DFT results

* trigonal kalsilite (KAlSiO4), (0001) in-plane biaxial strain of -3%: GLLB-SC CBM effective mass 0.53 m_0
* HgCd4S5 (R3m): PBEsol CBM effective mass 0.07 m_0
* gamma-HMnO2, at a pressure of 16 GPa: r2SCAN CBM effective mass 1.43 m_0
* LaScAl2O6 (R32): PBEsol CBM effective mass 2.06 m_0
* ordered Ga1.5Al0.5O3 (R3), (0001) in-plane biaxial strain of +0.8%: PBEsol CBM effective mass 0.27 m_0
* Sc7InN8 (P2/m), at 12 GPa: PBE (remark: doubtful) CBM effective mass 0.24 m_0
* ordered ScGa0.5Al0.5O3 (R3), at a pressure of 10 GPa: SCAN (remark: doubtful) CBM effective mass 3.06 m_0
* ScN (P63/mmc), +1.5% (0001) biaxial strain, out-of-plane dimension fixed: optB88-vdW CBM effective mass 0.38 m_0